First-principles data

With r2SCAN+rVV10, we obtain for a Hg-for-Tl substitution in Cs2TlFeF6 in Fm-3m (1-in-4 replacement) a total spin magnetic moment of the cell of 19 μ_B and a largest local spin magnetic moment μ_spin of 4.240 μ_B.
With SCAN, we obtain for neutral N on the Ge site in GeSi2N4 in Cc (supercell of 28 atoms) a total spin magnetic moment of the cell of 1 μ_B and a largest local spin magnetic moment μ_spin of 0.329 μ_B.
Calculations on an Al-for-Zn substitution in LaZnPO in P4/nmm (1 in every 8, with -2.4% equibiaxial strain parallel to (001) in the ordered crystal's frame) with PBE (remark: doubtful) yield a total spin magnetic moment of the cell of 0.154 μ_B and a largest local spin magnetic moment μ_spin of 0.007 μ_B.
With PBEsol, we obtain for a Cd-for-In substitution (site 2 of 4) in ordered In0.5Ga0.375Al0.125N in Cm (1-in-8 replacement) (remark: doubtful) a total spin magnetic moment of the cell of 0.165 μ_B and a largest local spin magnetic moment μ_spin of 0.051 μ_B.
Calculations on a Bi-for-Ge substitution in GeSiN2O in Cm (doped with 16.7% bismuth) with RPBE yield a total spin magnetic moment of the cell of 1 μ_B and a largest local spin magnetic moment μ_spin of 0.290 μ_B.
With PBE+D3(BJ), we obtain for a neutral missing W atom in ordered W0.5Mo0.5Se1.5Te0.5 in P3m1 (supercell of 24 atoms) (remark: doubtful) a total spin magnetic moment of the cell of 0.379 μ_B and a largest local spin magnetic moment μ_spin of 0.074 μ_B.
Calculations on a Zn-for-Co substitution in C15 TaCo2 in Fd-3m (1-in-16 replacement) with PBE (remark: doubtful) yield a total spin magnetic moment of the cell of 1.714 μ_B.
With PBE, we obtain for a Ru-for-Nb substitution in lithium hexafluoroniobate in R-3 (1-in-4 replacement) a total spin magnetic moment of the cell of 3 μ_B and a largest local spin magnetic moment μ_spin of 2.107 μ_B.
With PBEsol, we obtain for a neutral Al vacancy (5-fold site) in Al2O3 in R3m (35-atom cell) a total spin magnetic moment of the cell of 2.971 μ_B and a largest local spin magnetic moment μ_spin of 0.389 μ_B.
Calculations on a Zn-for-Al substitution (site 4 of 5) in LiCuAl10O16 in P2/m (1-in-10 replacement) with r²SCAN yield a total spin magnetic moment of the cell of 1 μ_B and a largest local spin magnetic moment μ_spin of 0.686 μ_B.
With TPSS, we obtain for a Sb-for-Ge substitution (site 2 of 5) in ordered Si0.5Ge2.5N4 in Pm (doped with 20% antimony) a total spin magnetic moment of the cell of 0.962 μ_B and a largest local spin magnetic moment μ_spin of 0.298 μ_B.
Calculations on a Hf-for-W substitution in ordered W0.5Mo0.5O2 in P-6m2 (1-in-4 replacement) with LDA yield a total spin magnetic moment of the cell of 0.000 μ_B and a largest local spin magnetic moment μ_spin of 0.000 μ_B.
With LDA, we obtain for a N-for-O substitution (site 2 of 4) in CdZn2O3 in R3 (doped with 4.17% nitrogen) (remark: doubtful: the moment doesn't fit the electron count, so bands are partly filled on this k-mesh) a total spin magnetic moment of the cell of 0.628 μ_B and a largest local spin magnetic moment μ_spin of 0.082 μ_B.
Calculations on a neutral Ti-on-Pt antisite in half-Heusler TiPtSn in F-43m (24-atom cell) with PBE yield a total spin magnetic moment of the cell of 4 μ_B and a largest local spin magnetic moment μ_spin of 0.942 μ_B.
With PBE+D3(BJ), we obtain for a neutral B interstitial in Na3BN2 in P21/c (24-atom cell) a total spin magnetic moment of the cell of 1 μ_B and a largest local spin magnetic moment μ_spin of 0.099 μ_B.
Calculations on As substituting for O (site 2 of 2) in SiO2 in P6322 (1 in 24) with revPBE yield a total spin magnetic moment of the cell of 1 μ_B and a largest local spin magnetic moment μ_spin of 0.844 μ_B.
With PBEsol+D3(BJ), we obtain for a neutral missing P atom (next to 1 Ga and 3 In) in In2GaP3 in P3m1 (supercell of 24 atoms) (remark: doubtful) a total spin magnetic moment of the cell of 0.444 μ_B and a largest local spin magnetic moment μ_spin of 0.030 μ_B.
With PBEsol, we obtain for a Ni-for-Cu substitution (site 1 of 2) in CaCu2SnSe4 in I-4 (1-in-8 replacement) a total spin magnetic moment of the cell of 1.076 μ_B and a largest local spin magnetic moment μ_spin of 0.672 μ_B.
With PBEsol, we obtain for a neutral missing Al atom in ordered Al0.5Ga0.5P in P-4m2 (supercell of 32 atoms) (remark: doubtful: the moment doesn't fit the electron count, so bands are partly filled on this k-mesh) a total spin magnetic moment of the cell of 1.889 μ_B and a largest local spin magnetic moment μ_spin of 0.160 μ_B.
Calculations on N substituting for O (site 1 of 3) in Si2GeO6 in C2 (4.17% N) with r²SCAN yield a total spin magnetic moment of the cell of 1 μ_B and a largest local spin magnetic moment μ_spin of 0.577 μ_B.
With mBJ, we obtain for an In-for-Si substitution in wurtzite carborundum (1-in-18 replacement) a total spin magnetic moment of the cell of 1 μ_B and a largest local spin magnetic moment μ_spin of 0.125 μ_B.
With PBE, we obtain for a neutral missing P atom in CaZnPI in R3m (supercell of 28 atoms) (remark: doubtful) a total spin magnetic moment of the cell of 0.335 μ_B and a largest local spin magnetic moment μ_spin of 0.016 μ_B.
Calculations on neutral N on the Ge site in ordered Ge1.5Si1.5N4 in P-6 (supercell of 28 atoms) with PBE yield a total spin magnetic moment of the cell of 1 μ_B and a largest local spin magnetic moment μ_spin of 0.278 μ_B.
Calculations on a vanadium-for-S substitution in thenardite (anhydrous sodium sulfate) in Fddd (doped with 16.7% vanadium) with PBE yield a total spin magnetic moment of the cell of 1 μ_B and a largest local spin magnetic moment μ_spin of 0.213 μ_B.
With PBE, we obtain for a N-for-O substitution in wurtzite magnesia (doped with 4.17% nitrogen) a total spin magnetic moment of the cell of 1 μ_B and a largest local spin magnetic moment μ_spin of 0.577 μ_B.
Calculations on a Pb-for-Bi substitution (6-fold site) in LaBi2FeO6 in R3 (1-in-8 replacement) with PBE0 yield a total spin magnetic moment of the cell of 19 μ_B and a largest local spin magnetic moment μ_spin of 4.202 μ_B.
Calculations on a N-for-O substitution in scheelite-type sodium rhenate(VII) (doped with 6.25% nitrogen) with r²SCAN yield a total spin magnetic moment of the cell of 1 μ_B.
Calculations on a neutral missing Br atom in caesium calcium bromide in P63/mmc (supercell of 30 atoms) with PBEsol yield a total spin magnetic moment of the cell of 1 μ_B and a largest local spin magnetic moment μ_spin of 0.069 μ_B.
Calculations on a neutral missing Mg atom (site 3 of 3) in Mg5ZnS6 in Cmmm (supercell of 24 atoms) with PBEsol (remark: doubtful) yield a total spin magnetic moment of the cell of 0.369 μ_B and a largest local spin magnetic moment μ_spin of 0.044 μ_B.
With LDA, we obtain for a neutral Se interstitial in ZrTiS2Se2 in P3m1 (under -3% of biaxial strain in the (0001) plane, 24-atom cell) (remark: doubtful: the moment doesn't fit the electron count, so bands are partly filled on this k-mesh) a total spin magnetic moment of the cell of 0.536 μ_B and a largest local spin magnetic moment μ_spin of 0.091 μ_B.
With PBE, we obtain for a Sn-for-Ga substitution (site 2 of 2) in defect chalcopyrite mercury selenogallate in I-4 (1-in-10 replacement) a total spin magnetic moment of the cell of 0.926 μ_B and a largest local spin magnetic moment μ_spin of 0.164 μ_B.
With PBEsol, we obtain for a Br-for-S substitution in a sheet of ordered In0.5Ga0.5S0.5Se0.5 (1-in-9 replacement) (remark: doubtful) a total spin magnetic moment of the cell of 0.498 μ_B and a largest local spin magnetic moment μ_spin of 0.016 μ_B.